Calculated properties

CaIrSn in P-62m, 193Ir Mössbauer spectrum
functional: r2SCAN
mean isomer shift against Ir metal: 0.68 mm/s

Al<sub>3</sub>Ni<sub>4</sub>Ta in R-3m, no. 166
functional: r2SCAN
plasma frequency: 3.60 eV
rms Fermi velocity: 3.39 ×10⁵ m/s
resistivity times mean free path: 14.4 ×10⁻¹⁶ Ω m²
lowest plasma frequency: 3.59 eV
highest plasma frequency: 3.61 eV
resistivity times mean free path along best axis: 14.2 ×10⁻¹⁶ Ω m²

Sn<sub>2</sub>NiTi<sub>6</sub> in P-62m, no. 189
functional: r2SCAN
field gradient Vzz (Ni): 6.27 ×10²¹ V/m²
field gradient's asymmetry (Ni): 0.04
quadrupole coupling size (Ni): 24.6 MHz
highest NQR line (Ni): 12.3 MHz
field gradient Vzz (Sn): 17.6 ×10²¹ V/m²
field gradient's asymmetry (Sn): 0.03

ZnNi<sub>5</sub>La<sub>12</sub> in Immm, no. 71
functional: r2SCAN
states at the Fermi level: 0.85 per eV per atom

MgSrGe in Pnma, no. 62
functional: r2SCAN
electron mass (along b): 0.12 m_e
electron mass (along c): 0.78 m_e
electron mass (along a): 0.95 m_e

C<sub>14</sub>H<sub>15</sub>AlBCl<sub>4</sub>NO<sub>2</sub> in P-1, no. 2
functional: r2SCAN+rVV10
distance to the next valence band: 0.21 eV

NpInNa<sub>2</sub>Cl<sub>8</sub> in P-1, no. 2
functional: r2SCAN+rVV10
nearest neighbours (In–Cl): 2.46 Å
nearest neighbours (Np–Cl): 2.68 Å
nearest neighbours (Na–Cl): 2.72 Å

PuRb<sub>2</sub>Br<sub>6</sub> in P4/mnc, no. 128
functional: r2SCAN+rVV10 shifted to the HSE06 gap
refractive index at 589 nm (across c): 1.96
refractive index at 589 nm (along c): 1.98